With GGA-PBE, we obtain for As2BiGa2In in P3m1, trigonal (on the lattice of InGa2As2Sb) a D(E) averaged from about 0.2 eV below to about 0.2 eV above EF of 0.170 states/eV per atom. With RPBE, we obtain for Al6CuIr in P-6m2, hexagonal (at 1.5 GPa) a D(E) averaged from about 0.2 eV below to about 0.2 eV above EF of 0.334 states/eV per atom. Calculations on CrHf4N5 in I4/m, tetragonal (-3% biaxial strain in the (001) plane, other dimensions held) with GGA-PBEsol yield a D(E) averaged from about 0.2 eV below to about 0.2 eV above EF of 0.326 states/eV per atom, a spin polarization P close to the Fermi level of 0.64 %, a highest spin moment of any atom of 1.774 μB and a mean in-plane normal stress in the tension-positive convention of -26.90 GPa. With GGA-PBE, we obtain for AsGa3NP in P3m1, trigonal (on the lattice of Al3NPAs) a D(E) averaged from about 0.2 eV below to about 0.2 eV above EF of 0.086 states/eV per atom.